CoO6SbSr2 in C2/m, No. 12 / r2SCAN+rVV10, calibrated / ¹²¹Sb isomer shift: 8.16 mm/s
praseodymium gold antimonide PrAuSb2 in P4/nmm, No. 129 / r2SCAN, calibrated / ¹²¹Sb isomer shift: -0.66 mm/s
AsSb3Zr5 in P6_3/mcm, No. 193, element: Sb / r2SCAN+rVV10, calibrated / ¹²¹Sb isomer shift: 1.89 mm/s